According to PBEsol on HSE06 geometries, the Si_Hf–Ti_Hf complex in monoclinic HfO2 (charge +1, spin 1/2, about C1 symmetry, nucleus: Hf with 7 O at 2.01 to 2.35 Å, 2.35 Å from the atom with the most spin) (remark: a lower, rearranged state exists) has a net spin on the atom (in its Voronoi cell) of -0.009 electrons.
At the PBEsol on HSE06 geometries level, the Al_La–O_i complex in A-type La2O3 (charge +1, spin 1/2, about C1 symmetry, nucleus: La with 8 O at 2.31 to 2.97 Å, 2.97 Å from the atom with the most spin) shows a net spin on the atom (in its Voronoi cell) of 0.000 electrons.
At the r²SCAN on HSE06 geometries level, F on O's site next to Hf on Zr's site in monoclinic ZrO2 [P21/c] (charge 0, spin 1/2, on the O site with 3 Zr at a mean 2.09 Å, about C1 symmetry, nucleus: Hf with 6 O at 2.04 to 2.24 Å and 1 F at 2.12 Å, part of the defect, 4.18 Å from the atom with the most spin) shows a net spin on the atom (in its Voronoi cell) of 0.003 electrons.
According to hybrid DFT (HSE06), a chlorine-for-carbon substitution adjacent to a vanadium-for-silicon substitution in 4H-SiC (4H polytype, charge +1, spin 3/2, on the quasi-cubic site of C and the quasi-cubic site of Si, about Cs symmetry, nucleus: V with 4 C at 1.98 to 2.43 Å and 1 Cl at 2.35 Å, part of the defect and with the most spin) has a net spin on the atom (in its Voronoi cell) of 1.817 electrons, a net s spin on the atom (in its PAW sphere) of 0.014 electrons, a net p spin on the atom (in its PAW sphere) of 0.005 electrons and a net d spin on the atom (in its PAW sphere) of 1.745 electrons.
According to DD-PBE0 on HSE06 geometries, the Zr_Si–K_i complex in low quartz (SiO2) (charge 0, spin 1/2, about C1 symmetry, nucleus: Zr with 4 O at 1.98 to 2.03 Å, part of the defect and with the most spin) (remark: this charge is never the stable one) has a net spin on the atom (in its Voronoi cell) of 0.717 electrons.
At the r²SCAN on HSE06 geometries level, the Se_Si–Te_Si complex in Si (charge +1, spin 1/2, about C3v symmetry, nucleus: Si with 4 Si at 2.35 to 2.36 Å, 3.68 Å from the atom with the most spin, mean of 6 alike) (remark: probably depends on the cell's size; sensitive to the k-mesh) shows a net spin on the atom (in its Voronoi cell) of 0.011 electrons.
According to r²SCAN on HSE06 geometries, N on Ge's site next to a vacancy of Ge in diamond-cubic Ge [Fd-3m] (at the measured lattice, charge 0, spin 1/2, about Cs symmetry, nucleus: Ge with 3 Ge at 2.45 to 2.47 Å, with the most spin) (remark: probably depends on the cell's size; sensitive to the k-mesh) has a net spin on the atom (in its Voronoi cell) of 0.319 electrons.
According to DD-PBE0 on HSE06 geometries, the O_P–S_P complex in InP (charge +1, spin 1/2, about Cs symmetry, nucleus: P with 4 In at 2.55 to 2.58 Å, 2.58 Å from the atom with the most spin, mean of 2 alike) (remark: this charge is never the stable one) has a net spin on the atom (in its Voronoi cell) of 0.047 electrons.